Simulation summary

| Formula | System | Functional | Shortest nonbonded distance from adsorbate N to surface Cl [Å] | Largest change in Si-H bond length on adsorption [Å] |
|---|---|---|---|---|
| SiH3(NMe2) adsorbed on Ge(111), with one Cl on each top Ge atom | coverage 0.80 per nm², intact | r2SCAN+rVV10 | 2.89 | -0.012 |